At the MP2 (Psi4) level, the insertion reaction of Ga(SH) with the H3Sn–SnH3 σ bond shows an insertion TS energy relative to isolated reactants of 79.07 kJ mol⁻¹, a reaction energy ΔE of -73.53 kJ mol⁻¹ and a singlet–triplet gap of the inserting species of 275.31 kJ mol⁻¹.
According to PET-MAD (a learned potential, unrelaxed), a-Ti0.50Si0.50/Si (contact sample 8, dopant: In_Si, plane 1, site 1, NN: 4 Si) has a bulk-to-site segregation energy of -0.124 eV.
At the BEEF-vdW (Quantum ESPRESSO) level, the O2/Rh(111) system at 1/2 ML O precoverage shows an energy barrier for O2 dissociation of 0.32 eV, an O2 dissociative adsorption energy E_ads of -1.31 eV and a surface work function φ prior to O2 adsorption of 6.55 eV.
At the HSE06 (our DFT code, free layers: 2, k points: 12, layers: 4) level, O* on strained Cu(111) (ε = +1%) (remark: may be unconverged) shows a work function change at 1/4 ML of 1.25 eV.
According to the mean of r2SCAN and BEEF-vdW, O* on strained Cr(110) (ε = +3%) has an adsorption energy of oxygen at a coverage of 1/4 ML of -4.58 eV, an oxygen adsorption energy for the coverage step from 1/4 to 1/2 ML of -3.94 eV, an incremental adsorption energy of O from 1/2 to 1 ML coverage of -3.05 eV, a work function change at 1/4 ML of 0.095 eV, a perpendicular stretch frequency ν⊥ of O adatoms at 1/4 ML of 503 cm-1 and an energy change ΔE for reversing the order of the top two layers beneath an oxygen adlayer of 0.00 eV/atom.
According to PET-MAD (a learned potential), a (11-24) grain boundary in ruthenium with sulfur occupying interstitial position 1 has a mean segregation energy ΔE_seg per point defect of -1.82 eV and an excess volume Vex of 0.565 Å.
At the DFT-r2SCAN level, a-Ti0.50(Si,Ge)0.50/Si0.5Ge0.5 interface model 9 with P_Ge in plane 5 (site 3, first shell of 3 Ge and 1 Si) shows a volume expansion caused by the dopant of 0.692 Å^3, an energy left over after taking out the dopant atom of 0.00047 eV and an abs(ΔV) remaining after removal of the dopant of 0.84 Å^3.
At the HSE06 (VASP, on a learned potential's structure) level, the a-SiO2 model C O diffusion step at site 60 (path O-Si⁴⁺-O, Si-O-Si 131°/129°) shows a formation energy with the atom's chemical potential taken in crystalline Si of 4.35 eV and an Em of 2.96 eV.
At the a tunnelling model on r2SCAN (VASP, relaxed) level, As for Si in the film (site 11, with 4 Ti and 3 Si as neighbours) at a contact of amorphous Ti0.50Si0.50 on Si, wide sample 5 shows a log10(contact resistivity in ohm-cm²) of -9.13.
According to LDA (CP2K, unrelaxed, minimal basis), the O-doped Cu Σ5(210) GB (interstitial site 1 + loose-site substitution + tight-site vacancy) has a specific resistance AR of 2.148 fΩ m².
According to r2SCAN (VASP, relaxed, k points: 6), a-Ti0.50Si0.50/Si (contact sample 14, dopant: P_Si, plane 5, site 1, NN: 4 Si) has a bulk-to-site segregation energy of -0.509 eV, a change in n-type Schottky barrier height of -0.516 eV and a volume expansion caused by the dopant of -11.3 Å^3.
According to PET-MAD (a learned potential), the O-doped Ru (10-15) GB (model 2, dopants at interstitial site 1 and at both the open and tight substitutional sites) has a mean segregation energy ΔE_seg per point defect of -1.44 eV, a boundary energy γ of -0.364 J/m^2 and an excess volume Vex of 1.29 Å.